{"formula": "Cs2CuAs", "sg": "Cmcm", "xc": "r²SCAN", "V/N [Å3/atom]": 35}